Simulation summary

[rev-vdW-DF2] the reaction cyclo[C(CH(CH3)2)CH2CH2CH(CH3)CHCH]* → cyclo[C(CH(CH3)2)CH2CH2C(CH3)CHCH]* + H* on Ru(10-11) (remark: not checked against measurements): energy of reaction with all species adsorbed separately = -0.56 eV
[RPBE//rev-vdW-DF2] the reaction MoO2Cl2* + Si* → MoO2Cl* + SiCl* on Mo(111) (remark: this method puts whole depositions too far uphill): energy of reaction with all species adsorbed separately = 0.33 eV